Simulation summary

CuNbSi (Pnma) was studied in DFT (r2SCAN), where its calculated band gap Eg equals 0.00 eV.

AuBaSn (Imm2) was studied in DFT (r2SCAN), where its calculated band gap Eg equals 0.00 eV.

Within hybrid DFT (HSE06), NaSrLaBr6 (P3) is found to have a calculated band gap Eg of 5.17 eV.

Within hybrid DFT (HSE06), GeHfO5Sr (C2/c) is found to have a calculated band gap Eg of 5.49 eV.

Within DFT (r2SCAN), L12-ordered AgCu3 is found to have a calculated band gap Eg of 0.00 eV.

Within an optimally tuned hybrid with spin-orbit coupling, Cd(SH)I (P63mc) is found to have a calculated band gap Eg of 3.82 eV.

CuHg2InSe4 (Cm) was studied in hybrid DFT (HSE06), where its calculated band gap Eg equals 0.24 eV.

Cs3NbO4 (Imm2) was studied in hybrid DFT (HSE06), where its calculated band gap Eg equals 4.76 eV.

Within hybrid DFT (HSE06), Mg3In2S6 (R3) is found to have a calculated band gap Eg of 2.69 eV.

Within an optimally tuned hybrid, cubic AlKO2 is found to have a calculated band gap Eg of 6.47 eV.

SrCa2CdO4 (R-3m) was studied in hybrid DFT (HSE06), where its calculated band gap Eg equals 4.01 eV.

CdInPSe (R3m) was studied in hybrid DFT (HSE06), where its calculated band gap Eg equals 1.30 eV.

MoN3Na3 (Cc) was studied in hybrid DFT (HSE06), where its calculated band gap Eg equals 2.55 eV.

Within hybrid DFT (HSE06), LiLuO2 (I41/amd) is found to have a calculated band gap Eg of 5.90 eV.

Within HSE06+D3, chalcopyrite-type LiN2P is found to have a calculated band gap Eg of 5.10 eV.

As measured, BaO (Fm-3m) has a band gap of 3.98 eV (NaCl structure, 2 K, direct, at X). Within an optimally tuned hybrid with spin-orbit coupling, rock-salt BaO (Fm-3m) is found to have a calculated band gap Eg of 3.92 eV.

Within G0W0 with spin-orbit coupling, BaIn4Te7 (Pmn21) is found to have a calculated band gap Eg of 1.74 eV.

Within G0W0 with spin-orbit coupling, As4O11Ta2 (P-1) is found to have a calculated band gap Eg of 5.17 eV.

Within hybrid DFT (HSE06), Rb-microcline (AlO8RbSi3) is found to have a calculated band gap Eg of 6.80 eV.

HfMgN2 (I41/amd) was studied in DD-r²SCANH with spin-orbit coupling, where its calculated band gap Eg equals 1.94 eV.

Within DD-RSH-CAM with spin-orbit coupling, GeO6SrTe (P312) is found to have a calculated band gap Eg of 7.18 eV.

Within hybrid DFT (HSE06), BeCu2GeTe4 (I-4) is found to have a calculated band gap Eg of 0.79 eV.

Within DD-RSH-CAM, AlSiCN (Pmn21) is found to have a calculated band gap Eg of 4.52 eV.

Within hybrid DFT (HSE06), GdLiO2 (Pnma) is found to have a calculated band gap Eg of 5.96 eV.

Sc4Al4O11 (P1) was studied in hybrid DFT (HSE06), where its calculated band gap Eg equals 2.61 eV.

I2Sc2Si (R-3m) (start: HSE06) was studied in GW (G₀W₀@HSE06), where its calculated band gap Eg equals 0.54 eV.

CaLu2O4 (Pnma) was studied in DD-RSH-CAM with spin-orbit coupling, where its calculated band gap Eg equals 6.84 eV.

HLaSi (Cmcm) was studied in hybrid DFT (HSE06), where its calculated band gap Eg equals 0.00 eV.

Within hybrid DFT (HSE06), Ag3NSeO3 (R3c) is found to have a calculated band gap Eg of 1.82 eV.

Within r²SCAN+rVV10, Bi4InSe7 (P-3m1) is found to have a calculated band gap Eg of 0.00 eV.

CaF6Pt (R-3) was studied in hybrid DFT (HSE06), where its calculated band gap Eg equals 4.96 eV.

Experiment gives Cl2NbS2 (C2/m) a band gap of 1.89 eV (single crystal, 298 K, indirect, optical absorption). Within hybrid DFT (HSE06), Cl2NbS2 (C2/m) is found to have a calculated band gap Eg of 2.40 eV.